Compound  Space group  Case  Method  Remark  Result  expt.
Pb₂BiTaO₆  No. 38  -  GLLB-SC  -  hole effective mass (harmonic mean over directions) 0.755 m_0  -
Sc4Co4Ge5Si2  I4/mmm  -  DFT (PBE)  -  formation energy -0.7 eV per atom  -
Sc₂AlP₃  No. 187  -  vdW-DF-cx  -  formation energy -1.0 eV per atom  -
GeSiN2O  Cm  -1.5% uniaxial strain along [100], other dimensions held  DFT (LDA)  -  average electron effective mass 0.60 m_0  -
Si₉Ge₃N₁₆  No. 1  -  DFT (r2SCAN)  -  lowest optical phonon frequency at Γ (imaginary shown as negative) 159.3 cm^-1; average electronic part of the relative permittivity 4.195; n_avg (long-wavelength limit, mean over directions) 2.048  -
Pt2AgZn  Pmmm  +2% biaxial strain in the (100) plane  DFT (LDA)  -  density of states N(E) averaged over approximately E_F ± 0.2 eV 0.364 states/eV per atom; ⟨v_F⟩ 7.624 10⁵ m/s  -
rutile TiO2  P42/mnm  -  GW (G₀W₀@PBE)  -  calculated bandgap 3.1 eV  band gap 3.0 eV (rutile, direct)
HfZrO₄  No. 65  +1% (001) biaxial strain  DFT (PBE)  -  calculated minimum direct energy gap 3.514 eV  -
CaZrCd₄Sb₄  No. 10  -1.5% (001) biaxial strain  PET-OMAD-S (machine-learned potential)  doubtful: it relaxed to a cell whose proportions differ from the given one's by over 8%  V/N 26 Å³/atom  -
1T-SnS₂  -  +0.8% (0001) biaxial strain  GW (G₀W₀@LDA)  -  calculated minimum direct energy gap 2.309 eV  unstrained SnS2 (CdI2 type (C6), P-3m1): smallest direct gap 2.88 eV (direct transition, optical absorption)
CrMoCN  No. 160  -  PET-OMat-S (machine-learned potential)  -  V/N 10 Å³/atom  -
Nb₃Mo₃CoAg  No. 146  +0.75% (0001) biaxial strain  DFT (PBE)  -  magnetic moment 0.2 Bohr magnetons per atom  -
SrCaTi₂O₆  No. 123  at 8 gigapascals  DFT (PBEsol)  -  calculated minimum direct energy gap 2.217 eV  -
Co₃NiSi₈  No. 65  +0.5% (001) biaxial strain  PET-MAD-S 1.6 (machine-learned potential)  -  elastic strain energy 0.570 meV per atom; mean in-plane stress (negative in compression) 1.437 GPa  -
B4 MgSe  -  [0001], [11-20] shear strain component = +5.4%  GW (G₀W₀@PBE)  -  calculated minimum direct energy gap 4.040 eV  unstrained MgSe (zincblende, F-43m): band gap 4.0 eV
Ti₃Mo₃Al₄  No. 38  -  DFT (PBEsol)  -  V/N 16 Å³/atom  -
MgCo₂F₈  No. 97  -  DFT (r2SCAN)  -  magnetic moment 0.0 Bohr magnetons per atom  -
MgScAgTl  No. 216  -  DFT (PBE)  -  calculated bandgap 0.0 eV  -
Ba₃TaTi₂O₉  No. 123  -1% (001) biaxial strain  DFT (r2SCAN)  -  density of states N(E) averaged over approximately E_F ± 0.4 eV 0.189 states/eV per atom; elastic strain energy 3.336 meV per atom; mean in-plane stress (negative in compression) -3.850 GPa  -
Ni  -  -  DFT (PBEsol)  -  single-crystal elastic constant C12 184.7 GPa; single-crystal elastic constant C44 151.6 GPa; largest atomic spin magnetic moment 0.709 Bohr magnetons  C12 147.3 GPa (cubic, single crystal, 298 K), C44 124.2 GPa (fcc), ordered moment 0.6 μB (fcc, for Ni, 0 K, neutron diffraction)
MnReS₄  No. 10  -  DFT (PBEsol)  -  a 4.835 Å; length of lattice vector b 3.178 Å; length of lattice vector c 5.651 Å; calculated density 7.064 g/cm^3; mean distance to the closest neighbouring atom 2.248 Å; interaxial angle β in the conventional cell 90.45 deg  -
Li₄Mn₃ZnO₈  No. 12  -  DFT (r2SCAN)  -  largest atomic spin magnetic moment 3.730 Bohr magnetons  -
SrAuMnAs₂  No. 119  -  DFT (PBEsol)  -  formation energy -0.5 eV per atom  -
NbAg  No. 221  -  DFT (PBEsol)  -  density of states N(E) averaged over approximately E_F ± 0.2 eV 0.887 states/eV per atom; ⟨v_F⟩ 3.481 10⁵ m/s  -